First-principles data

With DFT-PBEsol, we obtain for a random distribution of H on the N sublattice of TaN (#187) (5.9 per 100 lattice sites, or 12% of the N sites) a Fermi-level DOS per atom of 0.23 states/(eV atom).
With PBEsol on rescaled r2SCAN geometries, we obtain for a self-supporting film (orientation (111), thickness 0.61 nm) of TiN (#225) (5 atomic layers, both faces Ti-terminated) a Fermi-level DOS per atom of 0.660 states/(eV atom).
Calculations on a self-supporting film (orientation (111), thickness 0.51 nm) of CoSi (#198) (8 atomic layers, unlike faces with the top one Co-terminated and cut 0.71 Å above the next Si layer) with RPBE on rescaled r2SCAN geometries (remark: a lower magnetic state may have been missed; functionals differ widely on its moments) yield a Fermi-level DOS per atom of 0.722 states/(eV atom).
Calculations on a free-standing 0.6 nm diameter [100] nanowire of CoSi2 (Fm-3m) (12 atoms per repeat, as Co4Si8) with RPBE on rescaled r2SCAN geometries (remark: partly reconstructed from the ideal cut) yield a Fermi-level DOS per atom of 0.461 states/(eV atom).